First-principles data

- Zr2TiNi4Sb4 (space group I-42m, #121): DFT-r2SCAN lattice constant a 6.007 Å, lattice constant c 11.91 Å
- Al5S8 (001) (space group F-43m, #216), film thickness 14.7 Å: DFT-r2SCAN surface energy 0.18 J/m2
- Zr2In (space group P6_3/mmc, #194): vdW-DF3-opt1 calculated band gap 0.00 eV
- Nb3SiN (space group Cmcm): DFT-r2SCAN (remark: doubtful: the average over energy may be far from the value at the Fermi level itself, and can even change the other way) density of states within about 0.4 eV of the Fermi level 0.430 states/eV per atom
- PdIn (space group Pm-3m, #221), Mn substitutional on In (Mn_In), sublattice concentration 1/16: DFT-r2SCAN density of states within about 0.4 eV of the Fermi level 0.324 states/eV per atom, spin polarisation near the Fermi level -3.09 %, net spin moment of the cell 4.746 μB, largest spin moment on one atom 4.429 μB
- HfZr3Pt4Ga2Bi2 (space group C2, #5): DFT-r2SCAN electron effective mass 0.79 m_e
- Cd7HgS6Te2 (space group P3m1, #156), neutral vacant Te site (Vac_Te) (site 2 of 2), supercell size: 48 atoms, reference: pure elements: r2SCAN+D3(BJ)-ATM formation energy 1.63 eV
- HfCo3Al2 (space group P-3m1), neutral Hf-on-Al antisite (next to 3 Al, 8 Co and 3 Hf), 36-atom cell: DFT-r2SCAN mean outward shift of the defect site's first shell of neighbours 0.038 Å, largest shift of a host atom 0.095 Å